compound	symmetry	case	theory	remark	surface energy [J m-2]
(101)-oriented β-bismuth(I) iodide surface	C2/m, No. 12	-	r²SCAN+rVV10	-	0.17
(0001)-oriented Ga7N6 surface	P3m1, No. 156	-	DFT-r2SCAN	-	1.11
(10-12)-oriented Ω-U2Mo surface	-	-	DFT (LDA)	-	2.62
NiTe	R3m	(10-10) surface, no spin	DFT-r2SCAN	-	0.57
(001)-oriented La2ThO4Te surface	P4/mmm, No. 123	-	r²SCAN+rVV10	may be polar	1.88
PdPtSe2	P42/m	(100) surface	DFT-r2SCAN	-	0.84
(102)-oriented Ga4Bi3Sb surface	I-42m, No. 121	-	DFT-r2SCAN	-	0.44
(010)-oriented LiAgBi2O4 surface	Iba2, No. 45	-	r²SCAN+rVV10	-	0.87
(001)-oriented orthorhombic distrontium silicide surface	-	-	DFT-r2SCAN	-	0.58
(001)-oriented Tl2Ti2O5 surface	C2/m, No. 12	-	DFT-r2SCAN	-	0.15
(201)-oriented Sn3Te2Se surface	Cm, No. 8	-	r²SCAN+rVV10	-	0.37
Zr5C4O	R-3m	(0001) surface	DFT-r2SCAN	-	1.16
(111)-oriented Pb4Sn2TaSbO13 surface	C2, No. 5	-	DFT-r2SCAN	may be polar	0.99
(102)-oriented ordered Cd0.5Zn0.5In2SnAs4 surface	P-42m, No. 111	-	r²SCAN+rVV10	-	0.72
(10-17)-oriented FeCoSi2 surface	R3, No. 146	-	DFT-r2SCAN	-	2.37
(001)-oriented BaCdTe2 surface	P21/c, No. 14	-	DFT-r2SCAN	-	0.27
(11-23)-oriented ScTi2B6 surface	R-3m, No. 166	-	DFT-r2SCAN	-	3.02
(101)-oriented Sr4As2O surface	I4/mmm, No. 139	-	r²SCAN+rVV10	-	0.78
(0001)-oriented Ca2BeSi3 surface	P6/mmm, No. 191	-	DFT-r2SCAN	-	1.18
cadmium aluminum oxide (CdAl2O4)	Pnma, No. 62	(100) slab	DFT-r2SCAN	-	1.37
Mg3Sb2Se6	C2/m	(001) surface	DFT-r2SCAN	-	0.14
(100)-oriented beta-copper aluminum dioxide surface	-	-	DFT-r2SCAN	-	1.24
(001)-oriented Cu2AuVSe4 surface	P-42c, No. 112	-	DFT-r2SCAN	-	0.45
(0001)-oriented CaLaSiI3 surface	P3m1, No. 156	-	DFT-r2SCAN	-	0.02
(011)-oriented NdMgSb2 surface	Pbcm, No. 57	-	r²SCAN+rVV10	-	0.87
barium diiodide (BaI2)	Pa-3, No. 205	(110) slab	DFT-r2SCAN	perhaps lowered by a distortion	0.19
(130)-oriented YIn11N12 surface	Cmc21, No. 36	-	r²SCAN+rVV10	-	1.68
(01-12)-oriented MgRhGa surface	P-3m1, No. 164	-	DFT-r2SCAN	-	0.99
HgBe3Te4	I-42m	(103) surface	DFT-r2SCAN	-	0.46
(11-20)-oriented RhBO3 surface	P63/m, No. 176	-	DFT-r2SCAN	-	1.41
Ni3CuGe6	I4/mmm	(100) surface, no spin	DFT-r2SCAN	-	0.70
hexagonal La2O3	P-3m1	(0001) surface	DFT-r2SCAN	-	0.80